When an O atom (bonded to 2 Ga and 1 Zn; 2.49 Å from the defect) at an O vacancy holding two H (charge +2; as one H on metal and a hydroxyl; the missing O was bonded to 3 Ga; nearest metals Ga at 1.6 Å, Ga at 2.1 Å, Ga at 2.7 Å, Ga at 2.9 Å and In at 3.4 Å) in amorphous InGaZnO4 (cooled at 3 K/ps) is calculated with HSE06 on r²SCAN geometries (remark: such values missed their lab check; a learned potential made the glass; includes a lasting rearrangement of the glass), the ¹⁷O quadrupole coupling C_Q (eQV_zz/h) is -4.54 MHz.